Computed values

MgO (Fm-3m), Au on Mg's site, charge +1, spin 1, about Oh symmetry, nucleus: Mg with 6 O at 2.07 to 2.14 Å, 3.02 Å from the atom with the most spin, mean of 12 alike / DD-PBE0 on HSE06 geometries / CQ(²⁵Mg) 1.74 MHz / Voronoi spin population of the atom -0.004 electrons
4H-SiC, C on the Si site complexed with Mg on the Si site, 4H polytype, charge +1, spin 3/2, on the hexagonal site of Si and the quasi-cubic site of Si, about Cs symmetry, nucleus: Mg with 4 C at 2.13 to 2.24 Å, part of the defect, 3.02 Å from the atom with the most spin / DD-PBE0 on HSE06 geometries (remark: the sign means little, as η is near 1) / CQ(²⁵Mg) 7.10 MHz